C3H3N7O3 (No. 2), (100) biaxial strain, ε = +0.8% by r2SCAN+D3(BJ) => calculated band gap 3.34 eV
C2H9N5S7 (P-1) by HSE06+D3(BJ) => calculated band gap 1.45 eV